the reaction CH3OH* → CH3O* + H* on Mo(110) precovered with 10.7 F per nm² (1.12 nm² cell) was studied in optB88-vdW//rev-vdW-DF2 (remark: the same calculation in rev-vdW-DF2 missed its lab check on clean surfaces' barriers; the layer has a lower arrangement that the search missed; the barrier may be too high, as the path starts above the reactants' lowest state; counts from the reactant's rearranged layer; the top may be too high, as its layer is in a higher form than the reactant's), where its reverse activation barrier from the separately adsorbed products equals 2.04 eV and its energy of the transition state less that on the clean surface, both relative to the gas equals 0.31 eV.